With DFT-LDA, we obtain for CdSiMoO6 (space group P312) (remark: doubtful) a hole mass (harmonic mean over directions) of 1.150 m_e.
With GGA-PBEsol, we obtain for ordered Rb₀.₅Li₀.₅TaO₃ (space group R32) a hole mass (harmonic mean over directions) of 1.876 m_e.
Calculations on Sn₃SrBa₂O₉ (space group Cmmm) with RPBE (remark: doubtful) yield a hole mass (harmonic mean over directions) of 1.017 m_e.
Calculations on anatase-type ZrO2 (space group I41/amd) with DFT-LDA (remark: doubtful) yield a hole mass (harmonic mean over directions) of 1.133 m_e.